Relaxed structures from a DFT study of the reaction GeH4(g) → GeH3* + H* (dissociative adsorption; GeH3 goes to the C atom and H to the Si atom) at two bonded surface atoms (bare Si and bare C) on otherwise H-covered 4H-SiC(11-20)

They can include metastable forms, forms that only their symmetry keeps from distorting, and reference structures, such as a clean host or a free molecule. Many lattices were held, and may come from another functional. Learned potentials proposed many of the starting structures, and made any amorphous part.

A slab (40 C, 1 Ge, 34 H and 40 Si atoms), relaxed in r2SCAN+rVV10 with the first 32 atoms held:
115
Lattice="10.6518 0 0 0 10.0684 0 0 0 22.5" pbc="T T F"
H 0.185 2.021 6
H 5.511 2.021 6
H 3.736 4.538 6
H 9.062 4.538 6
H 1.59 7.055 6
H 6.916 7.055 6
H 3.365 9.572 6
H 8.691 9.572 6
H 3.172 2.25 6.335
H 8.498 2.25 6.335
H 1.397 4.767 6.335
H 6.723 4.767 6.335
H 3.929 7.284 6.335
H 9.255 7.284 6.335
H 0.379 9.801 6.335
H 5.704 9.801 6.335
Si 2.663 0 7.217
Si 7.989 0 7.217
C 2.663 1.89 7.217
C 7.989 1.89 7.217
Si 0.888 2.517 7.217
Si 6.213 2.517 7.217
C 0.888 4.407 7.217
C 6.213 4.407 7.217
Si 4.438 5.034 7.217
Si 9.764 5.034 7.217
C 4.438 6.924 7.217
C 9.764 6.924 7.217
Si 0.888 7.551 7.217
Si 6.213 7.551 7.217
C 0.888 9.441 7.217
C 6.213 9.441 7.217
Si 5.319 0.004 8.74
Si 10.641 0.004 8.738
C 5.325 1.895 8.742
C 10.65 1.895 8.743
Si 3.556 2.517 8.738
Si 8.879 2.522 8.74
C 3.55 4.399 8.746
C 8.881 4.402 8.743
Si 1.78 5.038 8.739
Si 7.111 5.037 8.739
C 1.776 6.929 8.743
C 7.102 6.929 8.743
Si 3.546 7.556 8.736
Si 8.871 7.555 8.739
C 3.546 9.436 8.745
C 8.872 9.436 8.745
Si 2.655 0.002 10.275
Si 7.983 0.003 10.279
C 2.662 1.895 10.274
C 7.99 1.895 10.274
Si 0.888 2.519 10.278
Si 6.216 2.524 10.28
C 0.887 4.407 10.273
C 6.229 4.411 10.27
Si 4.458 5.035 10.261
Si 9.761 5.036 10.281
C 4.438 6.927 10.273
C 9.761 6.929 10.275
Si 0.88 7.555 10.275
Si 6.216 7.553 10.282
C 0.881 9.44 10.274
C 6.209 9.438 10.273
Si 5.321 0.006 11.808
Si 10.64 0.002 11.81
C 5.326 1.885 11.812
C 10.649 1.891 11.815
Si 3.565 2.506 11.807
Si 8.876 2.524 11.813
C 3.528 4.395 11.824
C 8.879 4.402 11.819
Si 1.766 5.041 11.809
C 1.775 6.927 11.814
C 7.104 6.928 11.821
Si 3.538 7.565 11.796
Si 8.869 7.555 11.812
C 3.547 9.438 11.814
C 8.873 9.438 11.818
Si 7.103 5.03 11.86
Si 4.628 5.093 13.128
Si 2.654 0.008 13.336
Si 7.974 0.025 13.337
C 2.644 1.882 13.317
C 7.965 1.891 13.316
Si 0.891 2.524 13.333
Si 6.225 2.58 13.334
C 0.858 4.386 13.309
C 6.211 4.394 13.326
C 4.464 6.917 13.299
C 9.78 6.916 13.322
Si 0.876 7.557 13.333
C 0.91 9.417 13.313
C 6.232 9.423 13.31
Si 9.754 5.041 13.351
Si 6.231 7.562 13.353
H 3.17 2.236 14.215
H 8.472 2.268 14.214
H 1.364 4.745 14.218
H 3.939 7.221 14.213
H 9.269 7.29 14.219
H 0.392 9.766 14.219
H 5.721 9.781 14.216
H 0.21 2.058 14.579
H 5.523 2.062 14.554
H 9.103 4.571 14.601
H 1.577 7.087 14.571
H 6.894 7.123 14.61
H 3.341 9.61 14.578
H 8.659 9.623 14.578
H 3.642 4.538 14.667
Ge 3.827 4.615 16.227
H 4.751 5.788 16.489
H 4.41 3.279 16.641
H 2.42 4.839 16.767

A slab (40 C, 1 Ge, 34 H and 40 Si atoms), relaxed in r2SCAN+rVV10 with the first 32 atoms held:
115
Lattice="10.6518 0 0 0 10.0684 0 0 0 22.5" pbc="T T F"
H 0.185 2.021 6
H 5.511 2.021 6
H 3.736 4.538 6
H 9.062 4.538 6
H 1.59 7.055 6
H 6.916 7.055 6
H 3.365 9.572 6
H 8.691 9.572 6
H 3.172 2.25 6.335
H 8.498 2.25 6.335
H 1.397 4.767 6.335
H 6.723 4.767 6.335
H 3.929 7.284 6.335
H 9.255 7.284 6.335
H 0.379 9.801 6.335
H 5.704 9.801 6.335
Si 2.663 0 7.217
Si 7.989 0 7.217
C 2.663 1.89 7.217
C 7.989 1.89 7.217
Si 0.888 2.517 7.217
Si 6.213 2.517 7.217
C 0.888 4.407 7.217
C 6.213 4.407 7.217
Si 4.438 5.034 7.217
Si 9.764 5.034 7.217
C 4.438 6.924 7.217
C 9.764 6.924 7.217
Si 0.888 7.551 7.217
Si 6.213 7.551 7.217
C 0.888 9.441 7.217
C 6.213 9.441 7.217
Si 5.317 0.005 8.737
Si 10.641 0.003 8.737
C 5.325 1.898 8.742
C 10.649 1.894 8.74
Si 3.555 2.522 8.736
Si 8.88 2.52 8.737
C 3.557 4.402 8.742
C 8.88 4.401 8.744
Si 1.785 5.038 8.736
C 1.776 6.929 8.742
C 7.102 6.929 8.744
Si 3.546 7.556 8.737
Si 8.871 7.554 8.739
C 3.546 9.437 8.743
C 8.871 9.435 8.744
Si 7.112 5.038 8.75
Si 2.653 0.003 10.273
Si 7.982 0 10.277
C 2.659 1.895 10.268
C 7.988 1.893 10.271
Si 0.887 2.519 10.273
Si 6.218 2.525 10.275
C 0.89 4.406 10.268
C 6.226 4.411 10.304
Si 4.45 5.038 10.273
Si 9.765 5.036 10.277
C 4.438 6.93 10.271
C 9.76 6.928 10.277
Si 0.881 7.553 10.275
Si 6.211 7.551 10.278
C 0.879 9.44 10.271
C 6.208 9.439 10.27
Si 5.31 0.013 11.795
Si 10.641 -0.001 11.809
C 5.317 1.899 11.797
C 10.646 1.889 11.81
Si 3.553 2.525 11.798
Si 8.877 2.519 11.805
C 3.56 4.405 11.796
C 8.878 4.4 11.818
Si 1.795 5.038 11.793
C 1.776 6.927 11.808
C 7.099 6.927 11.824
Si 3.542 7.558 11.802
Si 8.87 7.551 11.818
C 3.544 9.439 11.806
C 8.872 9.433 11.817
Si 7.11 5.038 11.875
Si 2.655 0.011 13.331
Si 7.971 0.015 13.331
C 2.648 1.882 13.307
C 7.96 1.885 13.307
Si 0.9 2.524 13.324
Si 6.203 2.514 13.326
C 0.896 4.383 13.287
Si 4.431 5.045 13.328
Si 9.807 5.027 13.32
C 4.448 6.92 13.31
C 9.783 6.901 13.325
Si 0.883 7.552 13.334
Si 6.186 7.591 13.319
C 0.91 9.415 13.31
C 6.22 9.445 13.292
C 6.192 4.39 13.419
H 3.152 2.253 14.209
H 8.471 2.252 14.206
H 1.402 4.731 14.199
H 3.938 7.284 14.212
H 9.274 7.261 14.23
H 0.396 9.763 14.218
H 5.709 9.786 14.204
H 5.49 2.009 14.536
H 3.683 4.579 14.527
H 0.21 2.071 14.568
H 9.199 4.478 14.554
H 1.58 7.085 14.569
H 6.869 7.198 14.572
H 3.343 9.614 14.57
H 8.642 9.617 14.578
Ge 6.706 4.686 15.341
H 7.788 5.694 15.672
H 7.141 3.33 15.914
H 5.424 5.116 16.065

A slab (40 C, 1 Ge, 34 H and 40 Si atoms), relaxed in r2SCAN+rVV10 with the first 32 atoms held:
115
Lattice="10.6518 0 0 0 10.0684 0 0 0 22.5" pbc="T T F"
H 0.185 2.021 6
H 5.511 2.021 6
H 3.736 4.538 6
H 9.062 4.538 6
H 1.59 7.055 6
H 6.916 7.055 6
H 3.365 9.572 6
H 8.691 9.572 6
H 3.172 2.25 6.335
H 8.498 2.25 6.335
H 1.397 4.767 6.335
H 6.723 4.767 6.335
H 3.929 7.284 6.335
H 9.255 7.284 6.335
H 0.379 9.801 6.335
H 5.704 9.801 6.335
Si 2.663 0 7.217
Si 7.989 0 7.217
C 2.663 1.89 7.217
C 7.989 1.89 7.217
Si 0.888 2.517 7.217
Si 6.213 2.517 7.217
C 0.888 4.407 7.217
C 6.213 4.407 7.217
Si 4.438 5.034 7.217
Si 9.764 5.034 7.217
C 4.438 6.924 7.217
C 9.764 6.924 7.217
Si 0.888 7.551 7.217
Si 6.213 7.551 7.217
C 0.888 9.441 7.217
C 6.213 9.441 7.217
Si 5.319 0.004 8.739
Si 10.641 0.004 8.738
C 5.325 1.895 8.742
C 10.651 1.895 8.743
Si 3.556 2.517 8.739
Si 8.879 2.522 8.74
C 3.55 4.399 8.747
C 8.881 4.402 8.743
Si 1.78 5.038 8.74
Si 7.112 5.037 8.738
C 1.776 6.929 8.744
C 7.102 6.929 8.742
Si 3.546 7.556 8.736
Si 8.871 7.555 8.739
C 3.547 9.436 8.745
C 8.872 9.436 8.744
Si 2.655 0.003 10.275
Si 7.983 0.004 10.279
C 2.662 1.895 10.274
C 7.99 1.896 10.274
Si 0.888 2.52 10.279
Si 6.217 2.524 10.28
C 0.887 4.407 10.274
C 6.23 4.412 10.27
Si 4.46 5.035 10.261
Si 9.761 5.036 10.281
C 4.438 6.927 10.272
C 9.761 6.93 10.275
Si 0.879 7.555 10.275
Si 6.217 7.553 10.282
C 0.881 9.441 10.274
C 6.209 9.438 10.272
Si 5.322 0.006 11.807
Si 10.64 0.003 11.81
C 5.326 1.884 11.811
C 10.649 1.891 11.816
Si 3.565 2.506 11.806
Si 8.877 2.525 11.812
C 3.527 4.394 11.826
C 8.88 4.403 11.819
Si 1.765 5.042 11.811
C 1.774 6.928 11.814
C 7.105 6.93 11.821
Si 3.537 7.565 11.794
Si 8.869 7.557 11.812
C 3.547 9.439 11.813
C 8.873 9.44 11.818
Si 7.105 5.032 11.859
Si 4.629 5.093 13.126
Si 2.654 0.008 13.334
Si 7.975 0.026 13.337
C 2.645 1.882 13.316
C 7.966 1.892 13.316
Si 0.891 2.525 13.334
Si 6.226 2.581 13.333
C 0.857 4.387 13.312
C 6.212 4.395 13.322
C 4.464 6.918 13.296
C 9.779 6.918 13.322
Si 0.875 7.558 13.333
C 0.91 9.418 13.313
C 6.232 9.424 13.311
Si 9.753 5.042 13.351
Si 6.231 7.563 13.352
H 3.171 2.236 14.213
H 8.474 2.269 14.213
H 1.363 4.746 14.22
H 3.938 7.224 14.209
H 9.266 7.294 14.218
H 0.393 9.768 14.219
H 5.72 9.784 14.215
H 0.212 2.059 14.581
H 5.524 2.066 14.555
H 9.095 4.575 14.6
H 1.577 7.089 14.572
H 6.888 7.12 14.612
H 3.342 9.61 14.575
H 8.66 9.624 14.578
H 3.644 4.544 14.681
Ge 3.905 4.649 16.228
H 4.887 5.789 16.409
H 4.455 3.302 16.652
H 2.538 4.937 16.836

A slab (40 C, 1 Ge, 34 H and 40 Si atoms), relaxed in r2SCAN+rVV10 with the first 32 atoms held:
115
Lattice="10.6518 0 0 0 10.0684 0 0 0 22.5" pbc="T T F"
H 0.185 2.021 6
H 5.511 2.021 6
H 3.736 4.538 6
H 9.062 4.538 6
H 1.59 7.055 6
H 6.916 7.055 6
H 3.365 9.572 6
H 8.691 9.572 6
H 3.172 2.25 6.335
H 8.498 2.25 6.335
H 1.397 4.767 6.335
H 6.723 4.767 6.335
H 3.929 7.284 6.335
H 9.255 7.284 6.335
H 0.379 9.801 6.335
H 5.704 9.801 6.335
Si 2.663 0 7.217
Si 7.989 0 7.217
C 2.663 1.89 7.217
C 7.989 1.89 7.217
Si 0.888 2.517 7.217
Si 6.213 2.517 7.217
C 0.888 4.407 7.217
C 6.213 4.407 7.217
Si 4.438 5.034 7.217
Si 9.764 5.034 7.217
C 4.438 6.924 7.217
C 9.764 6.924 7.217
Si 0.888 7.551 7.217
Si 6.213 7.551 7.217
C 0.888 9.441 7.217
C 6.213 9.441 7.217
Si 5.316 0.004 8.738
Si 10.643 0.004 8.738
C 5.324 1.895 8.742
C 10.65 1.896 8.742
Si 3.554 2.522 8.739
Si 8.881 2.521 8.738
C 8.88 4.402 8.744
Si 1.785 5.038 8.739
Si 7.109 5.038 8.737
C 1.777 6.929 8.742
C 7.102 6.929 8.742
Si 3.546 7.554 8.738
Si 8.872 7.555 8.737
C 3.547 9.436 8.744
C 8.872 9.436 8.744
C 3.555 4.402 8.751
Si 2.658 0.003 10.276
Si 7.983 0.003 10.276
C 2.664 1.897 10.273
C 7.988 1.896 10.272
Si 0.891 2.52 10.276
Si 6.215 2.519 10.275
C 0.895 4.407 10.275
C 6.216 4.406 10.272
Si 4.443 5.037 10.29
Si 9.771 5.038 10.276
C 4.438 6.928 10.273
C 9.765 6.93 10.272
Si 0.886 7.554 10.276
Si 6.211 7.554 10.275
C 0.884 9.441 10.272
C 6.208 9.441 10.272
Si 5.318 0.003 11.809
Si 10.642 0.003 11.806
C 5.322 1.892 11.812
C 10.647 1.892 11.81
Si 3.553 2.52 11.812
Si 8.881 2.524 11.805
C 3.55 4.403 11.844
C 8.879 4.405 11.809
Si 1.78 5.037 11.816
Si 7.112 5.039 11.802
C 1.779 6.926 11.812
C 7.106 6.927 11.808
Si 3.547 7.558 11.804
Si 8.872 7.558 11.805
C 3.549 9.437 11.811
C 8.874 9.44 11.812
Si 2.652 0.008 13.331
Si 7.985 0.017 13.336
C 2.638 1.876 13.306
C 7.973 1.888 13.314
Si 0.89 2.521 13.333
Si 6.222 2.527 13.328
C 0.854 4.384 13.311
C 6.202 4.389 13.303
Si 9.763 5.049 13.334
C 4.461 6.934 13.313
C 9.779 6.92 13.313
Si 0.879 7.559 13.33
Si 6.214 7.562 13.33
C 0.907 9.419 13.305
C 6.241 9.423 13.31
Si 4.455 5.056 13.371
H 3.147 2.228 14.21
H 8.48 2.26 14.215
H 1.35 4.742 14.226
H 6.728 4.726 14.209
H 3.957 7.331 14.205
H 9.273 7.292 14.213
H 0.396 9.766 14.216
H 5.726 9.766 14.22
H 0.204 2.051 14.573
H 5.531 2.064 14.569
H 9.075 4.585 14.573
H 1.566 7.096 14.568
H 6.898 7.087 14.569
H 3.338 9.616 14.572
H 8.671 9.62 14.576
Ge 3.756 4.629 15.624
H 3.385 3.21 16.059
H 2.608 5.541 16.068
H 4.984 5.037 16.452

A slab (40 C, 1 Ge, 34 H and 40 Si atoms), relaxed in r2SCAN+rVV10 with the first 32 atoms held:
115
Lattice="10.6518 0 0 0 10.0684 0 0 0 22.5" pbc="T T F"
H 0.185 2.021 6
H 5.511 2.021 6
H 3.736 4.538 6
H 9.062 4.538 6
H 1.59 7.055 6
H 6.916 7.055 6
H 3.365 9.572 6
H 8.691 9.572 6
H 3.172 2.25 6.335
H 8.498 2.25 6.335
H 1.397 4.767 6.335
H 6.723 4.767 6.335
H 3.929 7.284 6.335
H 9.255 7.284 6.335
H 0.379 9.801 6.335
H 5.704 9.801 6.335
Si 2.663 0 7.217
Si 7.989 0 7.217
C 2.663 1.89 7.217
C 7.989 1.89 7.217
Si 0.888 2.517 7.217
Si 6.213 2.517 7.217
C 0.888 4.407 7.217
C 6.213 4.407 7.217
Si 4.438 5.034 7.217
Si 9.764 5.034 7.217
C 4.438 6.924 7.217
C 9.764 6.924 7.217
Si 0.888 7.551 7.217
Si 6.213 7.551 7.217
C 0.888 9.441 7.217
C 6.213 9.441 7.217
Si 5.316 0.004 8.738
Si 10.642 0.004 8.738
C 5.324 1.895 8.742
C 10.65 1.895 8.742
Si 3.554 2.522 8.738
Si 8.881 2.521 8.738
C 8.88 4.402 8.744
Si 1.785 5.038 8.739
Si 7.109 5.038 8.737
C 1.777 6.929 8.742
C 7.102 6.929 8.742
Si 3.546 7.554 8.738
Si 8.873 7.555 8.737
C 3.547 9.436 8.743
C 8.872 9.436 8.744
C 3.555 4.402 8.751
Si 2.658 0.004 10.275
Si 7.983 0.003 10.276
C 2.664 1.897 10.272
C 7.988 1.896 10.273
Si 0.89 2.52 10.277
Si 6.215 2.52 10.275
C 0.895 4.406 10.275
C 6.216 4.406 10.272
Si 4.443 5.037 10.29
Si 9.771 5.037 10.276
C 4.438 6.928 10.273
C 9.765 6.93 10.272
Si 0.886 7.554 10.276
Si 6.211 7.554 10.275
C 0.883 9.44 10.272
C 6.208 9.441 10.272
Si 5.318 0.003 11.809
Si 10.642 0.003 11.807
C 5.321 1.893 11.811
C 10.647 1.892 11.811
Si 3.553 2.519 11.81
Si 8.88 2.524 11.806
C 3.55 4.403 11.843
C 8.879 4.404 11.81
Si 1.78 5.037 11.816
Si 7.112 5.039 11.802
C 1.779 6.925 11.811
C 7.106 6.927 11.808
Si 3.547 7.558 11.803
Si 8.873 7.558 11.806
C 3.549 9.437 11.81
C 8.873 9.439 11.812
Si 2.652 0.006 13.33
Si 7.984 0.016 13.337
C 2.638 1.873 13.303
C 7.971 1.889 13.315
Si 0.89 2.519 13.334
Si 6.22 2.528 13.328
C 0.856 4.383 13.313
C 6.201 4.389 13.303
Si 9.764 5.048 13.335
C 4.461 6.934 13.311
C 9.78 6.919 13.313
Si 0.879 7.558 13.33
Si 6.215 7.562 13.329
C 0.907 9.417 13.305
C 6.24 9.424 13.31
Si 4.454 5.056 13.371
H 3.147 2.225 14.207
H 8.476 2.261 14.216
H 1.352 4.74 14.228
H 6.725 4.724 14.21
H 3.957 7.33 14.203
H 9.274 7.292 14.214
H 0.398 9.765 14.216
H 5.725 9.767 14.22
H 0.205 2.048 14.573
H 5.522 2.068 14.568
H 9.075 4.585 14.574
H 1.567 7.093 14.568
H 6.898 7.087 14.568
H 3.338 9.615 14.571
H 8.67 9.62 14.576
Ge 3.745 4.619 15.624
H 3.052 3.306 15.994
H 2.835 5.743 16.128
H 5.029 4.686 16.462

A slab (40 C, 1 Ge, 34 H and 40 Si atoms), relaxed in r2SCAN+rVV10 with the first 32 atoms held:
115
Lattice="10.6518 0 0 0 10.0684 0 0 0 22.5" pbc="T T F"
H 0.185 2.021 6
H 5.511 2.021 6
H 3.736 4.538 6
H 9.062 4.538 6
H 1.59 7.055 6
H 6.916 7.055 6
H 3.365 9.572 6
H 8.691 9.572 6
H 3.172 2.25 6.335
H 8.498 2.25 6.335
H 1.397 4.767 6.335
H 6.723 4.767 6.335
H 3.929 7.284 6.335
H 9.255 7.284 6.335
H 0.379 9.801 6.335
H 5.704 9.801 6.335
Si 2.663 0 7.217
Si 7.989 0 7.217
C 2.663 1.89 7.217
C 7.989 1.89 7.217
Si 0.888 2.517 7.217
Si 6.213 2.517 7.217
C 0.888 4.407 7.217
C 6.213 4.407 7.217
Si 4.438 5.034 7.217
Si 9.764 5.034 7.217
C 4.438 6.924 7.217
C 9.764 6.924 7.217
Si 0.888 7.551 7.217
Si 6.213 7.551 7.217
C 0.888 9.441 7.217
C 6.213 9.441 7.217
Si 5.316 0.004 8.738
Si 10.643 0.004 8.738
C 5.324 1.895 8.742
C 10.65 1.895 8.742
Si 3.554 2.521 8.738
Si 8.88 2.521 8.738
C 8.88 4.402 8.744
Si 1.785 5.038 8.739
Si 7.109 5.038 8.737
C 1.777 6.929 8.742
C 7.103 6.929 8.741
Si 3.546 7.554 8.738
Si 8.873 7.556 8.738
C 3.547 9.436 8.743
C 8.872 9.437 8.744
C 3.555 4.402 8.751
Si 2.658 0.003 10.276
Si 7.983 0.003 10.276
C 2.664 1.897 10.272
C 7.988 1.895 10.273
Si 0.89 2.52 10.277
Si 6.215 2.519 10.275
C 0.894 4.407 10.275
C 6.216 4.406 10.272
Si 4.443 5.037 10.289
Si 9.771 5.038 10.276
C 4.438 6.928 10.272
C 9.765 6.93 10.272
Si 0.886 7.554 10.276
Si 6.211 7.554 10.275
C 0.883 9.441 10.272
C 6.208 9.441 10.272
Si 5.318 0.002 11.809
Si 10.642 0.003 11.807
C 5.321 1.892 11.811
C 10.647 1.892 11.811
Si 3.553 2.519 11.81
Si 8.88 2.524 11.806
C 3.55 4.403 11.843
C 8.879 4.405 11.809
Si 1.78 5.037 11.816
Si 7.112 5.039 11.802
C 1.779 6.925 11.812
C 7.106 6.927 11.808
Si 3.547 7.557 11.803
Si 8.873 7.558 11.806
C 3.549 9.436 11.81
C 8.873 9.44 11.813
Si 2.651 0.006 13.33
Si 7.984 0.017 13.337
C 2.638 1.873 13.304
C 7.971 1.889 13.315
Si 0.89 2.519 13.334
Si 6.22 2.527 13.327
C 0.855 4.383 13.313
C 6.202 4.389 13.303
Si 9.763 5.048 13.336
C 4.462 6.934 13.312
C 9.78 6.92 13.313
Si 0.879 7.558 13.331
Si 6.215 7.562 13.329
C 0.907 9.418 13.306
C 6.24 9.423 13.31
Si 4.455 5.056 13.369
H 3.148 2.226 14.207
H 8.476 2.262 14.216
H 1.351 4.741 14.228
H 6.726 4.724 14.21
H 3.957 7.331 14.203
H 9.274 7.292 14.214
H 0.396 9.765 14.216
H 5.724 9.766 14.22
H 0.204 2.048 14.574
H 5.524 2.068 14.567
H 9.071 4.585 14.572
H 1.565 7.094 14.569
H 6.9 7.088 14.567
H 3.337 9.614 14.572
H 8.671 9.62 14.576
Ge 3.748 4.626 15.622
H 3.154 3.272 16.014
H 2.759 5.695 16.098
H 5.025 4.806 16.457
